Computed values

formula  theory  remark  thermochemical threshold Eth(0 K) [eV]
the gas-phase dissociative ionization e⁻ + SiOF(OH) → SiF(OH)⁺ + O + 2 e⁻  CCSD(T)//ωB97X-D3(BJ)  not checked against measurements  15.38